{"compound": "ScRhH", "space_group": "P4/mmm", "method": "r2SCAN", "theoretical density [g/cm3]": 6.86, "cohesive energy [eV/atom]": 4.71, "total density of states (TDOS) at EF [per eV per atom]": 0.275}
{"compound": "CoAlV2O8", "space_group": "P2", "method": "r2SCAN", "theoretical density [g/cm3]": 4.84, "formation energy with respect to competing phases [meV per atom]": 58, "cohesive energy [eV/atom]": 5.74}
{"compound": "Bi2GeTe3", "space_group": "P4/mmm", "method": "r²SCAN+D4", "theoretical density [g/cm3]": 7.48, "formation energy with respect to competing phases [meV per atom]": 175, "total density of states (TDOS) at EF [per eV per atom]": 0.31}
{"compound": "LiCaAl", "space_group": "Pnma", "method": "r2SCAN", "theoretical density [g/cm3]": 1.79, "formation energy with respect to competing phases [meV per atom]": 20, "cohesive energy [eV/atom]": 2.60, "total density of states (TDOS) at EF [per eV per atom]": 0.28}